Calculated properties

- PdSe2 (space group P21/c), Pt substituting for Pd, 1 in 12: r2SCAN+rVV10 calculated gap between the highest occupied and lowest unoccupied levels 0.134 eV
- (110)-oriented Pt3Au surface (space group Pmmm, No. 47), film 6.9 angstroms in thickness: DFT (r2SCAN) surface energy per unit area 1.47 J/m²
- LaCoNi (space group P-6m2), neutral N interstitial, 24-atom cell: MVS spin polarization near the Fermi level -52.63 %, net spin magnetisation per cell 12.84 μB, highest spin moment of any atom 1.742 μB
- Pb7STe6 (space group C2/m, No. 12), substitutional Na on the Pb site (site 4 of 4), substitution level 1/21: DFT (r2SCAN) energy of substitution -0.45 eV
- In8P5As3 (space group P3m1, No. 156), substitutional S on the P site (site 5 of 5), substitution level 1/15: hybrid DFT (HSE06) calculated largest E_g near the Fermi energy 0.594 eV, calculated gap between the highest occupied and lowest unoccupied levels 0.000 eV
- (100)-oriented K2CdGeSe4 surface (space group I-4, No. 82), film 7.5 angstroms in thickness: HISS calculated bandgap 2.74 eV
- (100)-oriented Cd2ZnSeTe2 surface (space group I-4m2, No. 119), film 11.0 angstroms in thickness: DFT (PBEsol) valence band maximum below the vacuum level 5.23 eV
- Ba2Sr2SiGe (space group P-4m2, No. 115): PET-MAD-S 1.6 (machine-learned potential) atomic volume 39.7 Å^3/atom
- Ag8In2Sn (space group P-1, No. 2), neutral Sn-on-In antisite, 33-atom simulation cell: DFT (r2SCAN) average outward breathing displacement of the defect's nearest neighbours 0.014 Å, largest host-atom relaxation distance 0.021 Å
- Sr3TiRuO7 (space group I4mm, No. 107), neutral vacant Sr site (site 1 of 3), 48-atom supercell, elemental reference states: DFT (r2SCAN) (remark: doubtful) formation energy E_f 5.77 eV
- Sc2Zn3Al (space group P63/mmc, No. 194), neutral vacant Zn site, 36-atom simulation cell: vdW-DF3-opt1 density of states within about 0.4 eV of the Fermi energy 0.827 states/eV per atom
- LiCdInSe3 (space group P1): hybrid DFT (HSE06) G_VRH 15.42 GPa, Young's modulus E in the Hill approximation 40.61 GPa, Poisson's ratio ν_H in the Hill approximation 0.317, longitudinal wave speed c_L in a polycrystal 3.462 km/s, polycrystalline transverse sound velocity 1.792 km/s, Debye characteristic temperature from elastic data 198.7 K
- CoRh4PtNi2 (space group Cm, No. 8): DFT (r2SCAN) mean nearest-neighbour (NN) distance of cobalt for a coordination number of 12 2.610 Å, mean nearest-neighbour (NN) distance of rhodium for a coordination number of 12 2.644 Å
- (11-20)-oriented ScInS2 surface (space group R-3m, No. 166), film 3.7 angstroms in thickness: DFT (r2SCAN) valence band maximum below the vacuum level 5.74 eV
- SnSi5C6 (space group R3, No. 146), substitutional P on the C site (site 2 of 4), substitution level 1/24: DFT (LDA) calculated largest E_g near the Fermi energy 2.150 eV, calculated gap between the highest occupied and lowest unoccupied levels 0.000 eV
- Cr3Ge (space group Pm-3n, No. 223): PBEsol+DMFT largest paramagnetic-state d-shell local moment at long times 0.169 μB, largest unscreened (instantaneous) d-shell local moment 1.956 μB, mass enhancement m*/m 1.279
- CaAuAl2 (space group Cmcm): r2SCAN+SOC (remark: doubtful: it includes the strain energy of another functional's geometry) ΔE_f -0.65 eV per atom
- WPt6Ag (space group P4/mmm, No. 123): DFT (r2SCAN) density of states within about 0.4 eV of the Fermi energy 0.652 states/eV per atom
- NiSi, (001) thin film, around 8 Å in thickness: MGGAC density of states within about 0.2 eV of the Fermi energy 0.424 states/eV per atom
- YHSe2 (space group P21/m, No. 11), free-standing 2D crystal, 1L: r2SCAN+D3(BJ) conduction band minimum below the vacuum level 4.09 eV
- (100)-oriented MgCd2Hg2Se5 surface (space group I-4m2, No. 119), film 6.5 angstroms in thickness: WC valence band maximum below the vacuum level 5.51 eV
- (010)-oriented CaZrO3 surface (space group Cmcm, No. 63), film 15.5 angstroms in thickness: HISS calculated lowest direct bandgap 3.212 eV
- (101)-oriented Zr4Ag surface (space group I4/m, No. 87), film 3.6 angstroms in thickness: BEEF-vdW (remark: doubtful: it includes the strain energy of another functional's geometry) surface energy per unit area 1.77 J/m²
- Cs4HClBr2 (space group P2/m, No. 10), substitutional Te on the Br site (site 2 of 2), substitution level 1/8: r2SCAN+D4 energy of substitution 3.19 eV